Computed values

crystal; space group; system; functional; remark; result
HfZrO₄ (HZO); Pc, monoclinic; Fe on the Hf site, net spin 6 μB at charge 0 and 5 μB at charge -1; DD-r2SCAN; "the same atoms are lower as another defect; the spin is unsure; such values missed their lab check"; "reorganisation energy λ for q = 0, starting at the q = -1 equilibrium geometry 1.18 eV; Huang-Rhys parameter for charge state 0, from the relaxed geometry of charge state -1 33; ħΩ (charge 0, 0/-1 configuration coordinate) 30 meV; reorganisation energy λ for q = -1, starting at the q = 0 equilibrium geometry 1.37 eV; Huang-Rhys parameter for charge state -1, from the relaxed geometry of charge state 0 37; ħΩ (charge -1, 0/-1 configuration coordinate) 33 meV"
amorphous In-Ga-Zn oxide (In:Ga:Zn = 1:1:2); -; "O atom (bonded to 1 In, 1 Ga and 1 Zn; to 1 In, 1 Ga and 2 Zn without the defect; 1.73 Å from the defect) at an O vacancy (charge 0; the missing O was bonded to 1 In and 2 Zn; nearest metals Zn at 1.9 Å, Zn at 2.0 Å, Ga at 2.7 Å, In at 2.7 Å and Zn at 3.5 Å)"; HSE06 on r2SCAN geometries; "such values missed their lab check; a learned potential made the glass; the sign means little, as η is near 1"; nuclear quadrupole coupling constant C_Q of ¹⁷O -3.38 MHz